Formula, Space group, Case, Method, Remark, Interstitial Cl–vacancy binding energy without zero-point correction (positive = attractive) [eV], "Eb(Cl–vacancy) for interstitial Cl (positive = bound, incl. r²SCAN ZPE) [eV]"
Ni2Al3, P-3m1, "V_Ni–Cl complex, Cl coordinated by 4 Al", PBEsol on rescaled r2SCAN geometries, "not checked against measurements; the lowest interstitial has a host atom off its site, which may take a high barrier to reach; in the undisturbed crystal it would dissolve less, bind to vacancies much more strongly and perhaps move faster", 1.31, 1.31